Calculated properties

* Mo3Ni2N in P4132, r2SCAN structure: LAK average Fermi velocity 1.87 ×10⁵ m/s
* dissociation of adsorbed W(CH3)2 into adsorbed W(CH3) and CH3 on the Si-terminated (112) surface of tetragonal WSi2: rev-vdW-DF2 (remark: this method missed its lab check; no saddle, as the path falls straight to the products; the top lies below the separated reactants or products) Ea along the proposed path (from the adsorbed reactant) -0.07 eV
* Ni in place of one Sc atom 4.9 Å below the Al/Sc-terminated Al3Sc(111) surface: RPBE on rescaled rev-vdW-DF2 geometries (remark: the same calculation in rev-vdW-DF2 missed its lab check on pure metals) formation energy of substitutional Ni with respect to elemental solid Sc and ferromagnetic bulk Ni 1.74 eV
* bare monoclinic HfO2(-111), ordered monolayer of the phosphonic acid C10H6F17O3P (R-PO(OH)2 → RPO3H* + H*, R = 1H,1H,2H,2H-perfluorodecyl, H* on a surface anion), 2.29 molecules per nm², 1 per cell: rev-vdW-DF2 (remark: this kind of calculation missed its lab check; protons moved, so the layer isn't quite the equation's product) height of the monolayer's topmost atom above that of the uncoated surface, excluding hydrogen atoms 10.4 Å
* 8-formula-unit perovskite SrTiO3 cell containing 2 Al in place of Ti and 1 vacant O site, lowest arrangement found, stress-free, space group Amm2, pseudocubic axes a ≤ b ≤ c: r²SCAN+rVV10 (remark: not checked against measurements; its symmetry isn't settled) a-axis length 3.855 Å, lattice parameter b 3.855 Å, c 3.897 Å, volume per formula unit 57.90 Å3, mean angle subtended at a shared anion by adjacent octahedral cations 175.1 degrees
* titanium-doped wurtzite Al0.67Sc0.33N (6.25% of the cation sites) with 2.08% compensating cation vacancies, stress-free, one quasi-random Al28Sc16Ti3N48 cell: DFT-r2SCAN (remark: the same calculation in r2SCAN+rVV10 missed its lab check) high-frequency dielectric constant perpendicular to the c axis 5.27, optical dielectric constant along the c-axis 5.56
* *CH3CCHC(CH2)O + *O → *CH3CCHC(CH)O + *OH on Mo(321): harmonic transition-state theory on rev-vdW-DF2 (remark: this method missed its lab check on barriers) log₁₀(k1/s⁻¹), forward step, per site with θ = 1 for each adsorbed reactant, T = 200 °C 0.2, log₁₀(k1/s⁻¹), forward step, per site with θ = 1 for each adsorbed reactant, T = 300 °C 2.4, log₁₀(k1/s⁻¹), forward step, per site with θ = 1 for each adsorbed reactant, T = 400 °C 3.9, log10 of the reverse reaction rate per site in s⁻¹ at unit coverages and 300 °C 5.1
* isolated system of one neutral copper atom and one neutral palladium atom, lowest electronic state found: scalar-relativistic r²SCAN energy of the highest occupied orbital at an internuclear distance of 0.3 Å -5.20 eV, energy of the highest occupied orbital at an internuclear distance of 0.35 Å -4.17 eV, energy of the highest occupied orbital at an internuclear distance of 0.4 Å -5.57 eV, energy of the highest occupied orbital at an internuclear distance of 0.45 Å -4.88 eV, energy of the highest occupied orbital at an internuclear distance of 0.5 Å -5.10 eV, energy of the highest occupied orbital at an internuclear distance of 0.6 Å -5.00 eV
* a-InGaZnO4 (low density, 5.24 g/cc), H atom (neighbours Zn at 1.77 Å (which has 4 O), In at 2.38 Å (5 O); nearest O at 2.29 and 2.43 Å) with the most spin in its sphere at interstitial H (charge 0; as H on metal; nearest metals Zn at 1.8 Å, In at 2.4 Å, Zn at 2.6 Å, In at 2.7 Å and Zn at 2.8 Å): DFT-r2SCAN (remark: a learned potential made the glass; the structure isn't a minimum in HSE06; this form is never the stable one in HSE06) isotropic ¹H HFCC 823 MHz, smallest-magnitude principal value of the ¹H hyperfine tensor 819 MHz, ¹H A-tensor principal value (middle by absolute value) 821 MHz, principal ¹H hyperfine coupling constant of greatest magnitude 828 MHz
* Nb3Al in Pm-3n, jump of one host Nb atom into a neighboring Nb vacancy, 2.59 Å jump with fractional vector 0.5, 0, 0: r²SCAN + a wind-force scattering model (remark: this method missed its lab check; the lattice has imaginary phonons in one or more functionals; the calculated sign isn't robust; its sign is often wrong in transition metals) wind effective valence times resistivity, K, with the current parallel to the atomic jump (negative sign for a wind force along the electron flow) -37 uOhm cm
* Ir(111) surface with a 1/4 ML (2×2) oxygen overlayer in fcc hollow sites, surface Ir atom (bonded to 9 Ir, and to O of the adsorbate; 1.2 Å below the adsorbate-free surface's top heavy atom) beside intact adsorbed acetic acid, coverage 0.98 per nm²: PBEsol ΔSCF on r²SCAN+rVV10 geometries (remark: at best metastable, as a reacted form is lower) BE(Ir 4f7/2) relative to the Fermi edge with single-line experimental calibration 60.54 eV, Ir 4f7/2 binding energy shift relative to the substrate peak -0.27 eV
* bare (110) face of RuAl, surface Ru atom (bonded to H, 6 Al and 4 Ru; level with the adsorbate-free surface's top heavy atom) beside reacted RuCp2 (split into C10H9Ru (on Al and Ru) and H (on Ru)), coverage 1.00 per nm²: r²SCAN ΔSCF on r²SCAN+rVV10 geometries (remark: its lab check passed, but had no case like this; other products may be lower) Ru 3d5/2 binding energy shift relative to the substrate peak -0.07 eV, Ru 3d5/2 CLS in the initial-state approximation, relative to the substrate peak 0.06 eV, screening component of the substrate-referenced ruthenium 3d5/2 binding-energy shift -0.13 eV